DFT results

cubic TiIrCoSi(110) surface [F-43m], t_film = 4.2 Å; r²SCAN+SOC (remark: not the ground state); E_surf 2.06 J m-2
CsSrBiBr6 [P312]; DFT-PBEsol; E_form -1.60 eV per atom
TiS2 [I41/amd], Au substituting for Ti, 1 in 8; DFT-PBEsol; calculated energy gap between occupied and unoccupied states 0.000 eV
trigonal BaMgAg2V2O8 [P-3], Zr substituting for vanadium, 25% Zr doping; r²SCAN+D3(BJ); total magnetization of the cell 1 μ_B; highest spin magnetic moment among all atomic sites 0.303 μ_B
tetragonal Ca2AgCu4As3 [P-4m2]; DFT-r2SCAN; average volume per atom 17.7 Å^3/atom
TiCo [Pnma], (100) surface, 10.4 Å film; DFT-PBEsol; calculated E_g 0.00 eV; vs experiment: bulk TiCo (Pm-3m): band gap = 0 eV (a metal, no gap)
monoclinic Fe2PdNi6(001) surface [C2/m], t_film = 21.4 Å; DFT-r2SCAN; density of states within about 0.2 eV of the Fermi energy 0.906 states/eV per atom; spin polarisation in the vicinity of the Fermi level -68.13 %; highest spin magnetic moment among all atomic sites 3.127 μ_B
rhombohedral Ta2NbP3(10-10) surface [R32], t_film = 4.9 Å; DFT-r2SCAN; calculated E_g 0.00 eV
TiNb2Mo5 [I4/mmm], Cr substituting for Mo (next to 2 Mo, 4 Nb and 2 Ti), 5% Cr; vdW-DF3-opt1 (remark: doubtful: the k-mesh, or the interpolation on it, may be too coarse); density of states within about 0.4 eV of the Fermi energy 0.805 states/eV per atom
cubic Fr2NiCl6(110) surface [Fm-3m], t_film = 14.5 Å; DFT-PBEsol; calculated direct band gap 0.707 eV
trigonal Cu3Al [P3m1], Ga substituting for Al (site 1 of 2), 12.5% Ga doping; DFT-r2SCAN (remark: doubtful: differences from other cells or methods may come from unequal k-meshes, smearings or other settings); a-axis length 2.637 Å; lattice constant c 16.39 Å
SrSbO2Cl [P21/m], (010) surface, 8.3 Å film; SCAN+rVV10; ionization energy 5.68 eV
CoNi2Al2 [I4/mmm], (001) surface, 14.4 Å film; HISS; density of states within about 0.2 eV of the Fermi energy 0.334 states/eV per atom
monoclinic Zr3PdZn8 [Cm], neutral Zr vacancy (next to 3 Pd, 12 Zn and 1 Zr), relative to the pure elements, supercell of 36 atoms; DFT-HSE06 (remark: doubtful: it includes the strain energy of another functional's geometry); defect formation enthalpy ΔH_f 2.37 eV
trigonal RaCa2Sb2(10-11) surface [P-3m1], t_film = 11.9 Å; DFT-r2SCAN; calculated direct band gap 1.772 eV
trigonal Ga2TeS [P-3m1], two-dimensional structure, 2 monolayers; r²SCAN+D3(BJ); ionization energy 5.53 eV
monoclinic In8PoS7Se4 [Cm], closely spaced dopants; DD-r²SCANH; calculated widest band gap in the vicinity of the Fermi level 2.467 eV; calculated energy gap between occupied and unoccupied states 2.467 eV
cubic Ir7In [Fm-3m], neutral In vacancy, in the indium-rich limit, using a cell of 32 atoms; PET-MAD-S 1.6 (machine-learned potential); defect formation enthalpy ΔH_f 1.41 eV
triclinic Cd3Zn3SSe5 [P1], neutral Se vacancy (site 2 of 5), 24 atoms/cell; DFT-HSE06; calculated widest band gap in the vicinity of the Fermi level 1.948 eV; calculated energy gap between occupied and unoccupied states 1.948 eV
orthorhombic Ge3Si [Pmc21], neutral Ge vacancy (site 2 of 3), in the germanium-rich limit, using a cell of 32 atoms; DFT-HSE06 (remark: doubtful: it includes the strain energy of another functional's geometry); defect formation enthalpy ΔH_f 3.33 eV
tetragonal Sr5IrSnN2 [P4/mmm], neutral N vacancy, 36 atoms/cell; BLYP (remark: not the ground state); density of states within about 0.4 eV of the Fermi energy 0.632 states/eV per atom; spin polarisation in the vicinity of the Fermi level -5.29 %; total magnetization of the cell 4.749 μ_B; highest spin magnetic moment among all atomic sites 0.815 μ_B
trigonal Eu2O2S(10-11) surface [P-3m1], t_film = 5.9 Å; DFT-r2SCAN; density of states within about 0.2 eV of the Fermi energy 0.599 states/eV per atom; spin polarisation in the vicinity of the Fermi level 99.88 %; highest spin magnetic moment among all atomic sites 6.167 μ_B
monoclinic Mg2Cd8S6Te3Se [Pm]; PET-OMAD-S (machine-learned potential); average volume per atom 27.4 Å^3/atom
Li6Be3Si2Ge [Imm2]; DFT-r2SCAN; compression modulus 64 GPa